{"formula": "CsSiO₆I", "sg": "P312, No. 149", "xc": "mBEEF", "computed minimum direct band gap [eV]": 3.627}
{"formula": "GaAlO₂ (gallium aluminum oxide)", "sg": "R-3m, No. 166", "xc": "HSE06", "remark": "doubtful", "computed band-gap energy [eV]": 0.90}